Computed values

Calculations on Ta4Co3 (space group P6/mmm) with MACE-MPA-0 (machine-learned potential) yield a Hill-averaged shear modulus G<sub>H</sub> of 82.89 GPa, a Young's modulus (Voigt–Reuss–Hill average) of 220.6 GPa, a second-order elastic constant C<sub>11</sub> of 351.0 GPa, a second-order elastic constant C<sub>12</sub> of 170.7 GPa, a second-order elastic constant C<sub>13</sub> of 132.3 GPa and a second-order elastic constant C<sub>33</sub> of 383.2 GPa.